Simulation summary

formula  system  theory  remark  result
Pt(111) (clean) vs. a-SiO$_{2}$ (4.1 OH nm⁻²)  initial uptake of tricarbonyl(1,3-cyclohexadiene)ruthenium with no inhibitor, 10 Pa precursor partial pressure  transition-state theory on rev-vdW-DF2//r²SCAN+rVV10 (no better than guessing on published processes)  this method missed its lab check on sticking probabilities; first steps on ideal surfaces, not a film's selectivity; one patch of a glass that a learned potential made; the limits are for a further step that takes 1 s or no time; the slab has a lower form; this approach missed its lab check on selectivity; uptake on Pt(111) may be too high; uptake on SiO2 may be too low  lower bound on the base-10 logarithm of the uptake rate on Pt(111) relative to SiO$_{2}$ at 150 °C 5.1; lower bound on the base-10 logarithm of the uptake rate on Pt(111) relative to SiO$_{2}$ at 250 °C 5.2; lower bound on the base-10 logarithm of the uptake rate on Pt(111) relative to SiO$_{2}$ at 350 °C 5.3; upper limit of the log10 uptake-rate ratio Pt(111)/SiO$_{2}$ at 150 °C 14.5; upper limit of the log10 uptake-rate ratio Pt(111)/SiO$_{2}$ at 250 °C 14.6; upper limit of the log10 uptake-rate ratio Pt(111)/SiO$_{2}$ at 350 °C 12.9
Ruddlesden-Popper Sr2TiO4 with 4 Ba for Sr in 4 formula units  lowest arrangement found, stress-free, space group P4/nmm  r²SCAN+rVV10  not checked against measurements  effective coordination number (ECoN) of Sr 8.5; max. Sr displacement from ideal site 0.07 angstrom; mean distance between titanium and its coordinating neighbours 1.971 angstrom; minimum Ti bond distance d$_{min}$ 1.955 angstrom; effective coordination number (ECoN) of Ti 6; max. Ti displacement from ideal site 0.14 angstrom